Simulation summary

At the r2SCAN meta-GGA level, Cu1 In6 Rh5 [P2/m, monoclinic] shows a rigidity modulus of 50.8 GPa, a Young's modulus of 137 GPa, a Poisson ratio (ν) of 0.35, a ρ of 10.6 g/cm³, a modulus of hydrostatic compression of 156 GPa and a universal elastic anisotropy (AU) of 1.5.